otherwise H-covered Ge(001) with a (2×1) reconstruction, reaction GeH4(g) → GeH3* + H* (dissociative adsorption) at the two atoms of one dimer (bare Ge and bare Ge), slab model with a 2.56 nm² lateral cell | r2SCAN+rVV10 | d(Ge–Ge) at the TS (bond formed) 2.97 angstrom | TS distance between the H and Ge atoms that become bonded 1.68 angstrom | transition-state interatomic distance of the Ge–H bond broken in the reaction 1.81 angstrom | lower bound on the imaginary frequency of the transition state 291 cm^-1
monoclinic HfO2, substitutional arsenic impurity at the hafnium site, N↑ − N↓ equivalent to 1 μB at q = -2 and 0 μB at q = -3 | r2SCAN (remark: one charge is never the lowest (negative U); the same atoms are lower as another defect; such energies were too low in their lab check) | vertical absorption energy for exciting an electron from the defect at charge -3 to the conduction band 1.46 eV
clean Mo(110), surface Mo atom (bonded to H and 10 Mo, and to C and Hf of the adsorbate; 0.1 Å above the adsorbate-free surface's top heavy atom; one of 2 alike) beside reacted HfCp2Cl2 (split into C10H9ClHf (on Mo), H (on Mo) and Cl (on Mo)), 0.89 nm⁻² coverage | r2SCAN on r2SCAN+rVV10 geometries (remark: other products may be lower) | atoms-in-molecules (AIM) charge on Mo in the ground state 0.18 e | Mo Bader charge (core-hole state, incl. hole charge) -0.28 e | initial-state Mo 3d5/2 CLS range over like atoms (max − min) 0.16 eV
the transition state of the gas-phase abstraction CuI + H → Cu + HI, doublet path | ωB97X-D3(BJ) | magnitude of the imaginary vibrational frequency 52 cm^-1 | additional inter-reactant Cu–H bond distance 1.76 angstrom | MBO(Cu–H) for the additional bond between reactants 1 and 2 0.27 | overall charge on the first reactant's atoms by Hirshfeld (stockholder) partitioning 0.02 e | net spin population on the first reactant fragment 0.96
anatase TiO2 (I41/amd), interstitial P | DD-RSH-CAM (remark: a lower state may be missing; an unsure finite-size correction; this method missed its lab check on levels) | no-phonon line energy for hole trapping by the defect in charge state +4 3.97 eV | Franck–Condon shift for hole capture at charge +4 1.25 eV | average phonon energy for hole capture in charge state +4 85 meV | lower limit of the Huang-Rhys parameter for hole capture at q = +4 14.8 | ΔEb (classical, nonradiative hole capture, q = +4) 1.47 eV | peak photon energy emitted if hole capture by the +4 charge state is radiative 2.72 eV
aqueous cleavage of the Si-O bond of Si(CH3)3-OSi(OH)3 (a cluster model of a silylated oxide or low-k film) by water (helped by F⁻), adduct-free direct pathway, 1 M etchant, 3 added explicit waters | ωB97M-V/SMD//B3LYP-D4 (remark: this method missed its lab check; the change with temperature is unreliable) | activation free energy at 80 °C (largest rise from the reactants or any earlier minimum) 124.1 kJ mol⁻¹ | log10 of the reaction rate per bond in 1/s from the Eyring equation at 80 °C with 1 M etchant -5.5
bare Cu(111), reaction Cu(hfac)2 → Cu(hfac)* + hfac* (Cu(hfac)2 = bis(hexafluoroacetylacetonato)copper), 1.48 nm² cell | rev-vdW-DF2//r2SCAN+rVV10 (remark: r2SCAN+rVV10 missed its lab check on barriers; a lower, reacted state exists; the adsorbed molecule has a nearly broken bond) | ΔE‡ (from the adsorbed state) 0.03 eV
Ag (Fm-3m), adsorbed atomic Cl on the (111) surface, hcp-hollow adsorption of Cl at a close-packed step (type B, triangular microfacet), binding to 1 Ag in the edge row and 2 in the terrace, Cl–Cl spacing 8.6 Å along the step, unreconstructed vicinal (332) with 13.2 Å terraces | PBEsol (remark: not checked against measurements) | relative energy ΔE with respect to the most favorable terrace site -0.04 eV
wurtzite-structure AlN containing 4.17 at.% lithium and 8.33 at.% hafnium relative to total cations, cell and ions relaxed to zero stress, one Al42Hf4Li2N48 SQS cell, single ferroelectric domain | r2SCAN (remark: not checked against measurements) | piezoelectric tensor component e33 1.76 C/m² | piezoelectric tensor component e31 -0.61 C/m² | piezoelectric tensor component e15 -0.29 C/m² | e31,eff of a substrate-clamped thin film -1.25 C/m²
the reaction H2* + F* → HF* + H* on Ir(111) | RPBE//rev-vdW-DF2 (remark: a stray imaginary mode, so a lower structure may lie near; no saddle was found on the path) | maximum energy along the proposed reaction path, relative to the separately adsorbed reactants 0.02 eV
Si–Ge bond-breaking step in the wet etching of SiGe (modeled by the Si(GeH3)(OH)2-GeH3 cluster) by aqueous HF with acetic acid, with 3 extra water molecules treated explicitly, 1 mol L⁻¹ preassembled etchant, via an associative pathway | r2SCAN-D4/SMD//B3LYP-D4 (remark: this method missed its lab check) | reactant-complex free energy at 25 °C, referenced to the free reactants 10.4 kJ mol⁻¹ | Gibbs free energy of the first transition state (Si-F bond formation and H transfer) relative to the separated reactants at 25 °C 41.6 kJ mol⁻¹ | ΔG of the first intermediate (adduct) vs. separated reactants at 25 °C 35.3 kJ mol⁻¹ | relative free energy of TS2 at 25 °C (Si-Ge cleavage, separated reactants taken as zero) 48.2 kJ mol⁻¹ | ΔG of the second intermediate vs. separated reactants (bond broken, new group bound to the center, 25 °C) 30.5 kJ mol⁻¹ | ΔG(separated reactants → TS3) at 25 °C with 2 H transfers in TS3 26.6 kJ mol⁻¹
gaseous MoOClBr⁻, doublet, anion of: bromochlorooxomolybdenum | ωB97X-D3(BJ) | net Hirshfeld spin population at the Cl site 0.05 | net Hirshfeld spin population at the Br site 0.06
a-InGaZnO4 cooled at a rate of 270 × 10¹² K/s, Ga atom (bonded to 4 O at 1.83 to 1.86 Å), defect-free quenched configuration #8 | r2SCAN with semicore states (remark: such values missed their lab check; a learned potential made the glass) | gallium-71 quadrupolar coupling C_Q -20.8 MHz
an isolated pair of neutral O and K atoms, lowest electronic state found, positive if the K end is positive | scalar-relativistic r2SCAN | dipole at 0.35 Å internuclear separation 2.07 D | dipole at 0.4 Å internuclear separation 0.35 D | dipole at 0.45 Å internuclear separation -1.38 D | dipole at 0.5 Å internuclear separation 0.76 D | dipole at 0.6 Å internuclear separation 0.50 D | dipole at 0.7 Å internuclear separation -0.08 D
Ir(CH2CHCH2)(CO)3_ad → Ir(CH2CHCH)(CO)3_ad + H_ad on IrSi (011) (Si-terminated, axes b < a < c) | rev-vdW-DF2 (remark: this method puts whole depositions too far uphill) | ΔE of reaction with adsorbates at infinite separation 0.31 eV
polar orthorhombic (Pca21) ZrO2 with Sr on 6.25% of the cation sites and compensating vacancies on 3.12% of the O sites, (001) film at 0% biaxial strain, one quasi-random Zr30Sr2O62 cell, single domain, axis 1 the long one and 3 along the polarization as counted from fluorite | LDA (remark: not checked against measurements) | piezoelectric tensor component e33 -1.73 C/m² | piezoelectric tensor component e31 -0.70 C/m² | piezoelectric tensor component e32 -1.95 C/m² | piezoelectric tensor component e15 -0.14 C/m² | piezoelectric tensor component e24 0.63 C/m²